{"compound": "m-HfO2(001) on a-SiO2", "system": "Hf atom (bonded to 6 O at 2.05 to 2.30 Å; 2.1 Å from the defect's centre; 4.1 Å into the monoclinic HfO2 from the interface) at an O vacancy (charge 0; 5.9 Å into the monoclinic HfO2 from the interface) in a stack", "method": "r2SCAN ΔSCF on HSE06 geometries", "remark": "atoms' shifts narrowly missed their lab check; one small model of the interface; the frozen core made Hf's shifts 21% too large in test molecules", "Hf 4f core-electron binding energy (CEBE) minus its mean inside the monoclinic HfO2 without the defect [eV]": -0.74}
{"compound": "(0001) surface of AlN with three fluorine atoms for every four outermost aluminum atoms", "system": "surface Al atom (bonded to 3 N, and to C and Zn of the adsorbate; 1.7 Å below the adsorbate-free surface's top heavy atom; one of 2 alike) beside intact adsorbed ZnEt2, coverage 1.00 per nm²", "method": "r2SCAN on r2SCAN+rVV10 geometries", "remark": "the slab has an unscreened polarization field; at best metastable, as a reacted form is lower; a bond of the surface opens", "ground-state partial charge on Al from Bader analysis [e]": 2.38, "net Bader charge of the core-ionized aluminum atom, core-hole charge included [e]": 2.50, "highest minus lowest initial-state Al 2p3/2 core-level shift (CLS) among like atoms [eV]": 0.17}